Calculated properties

When the reaction MoO(NH)* → Mo(NH)* + O* on Mo/N-terminated β-Mo2N(001) is calculated with harmonic transition-state theory on optB88-vdW//rev-vdW-DF2 (remark: the same calculation in rev-vdW-DF2 missed its lab check on barriers; the program warned about an electronic state; the saddle has no imaginary mode on a rigid slab), the common logarithm of the rate constant of the back reaction in s⁻¹ per site, at 300 °C and unit coverages is 8.2.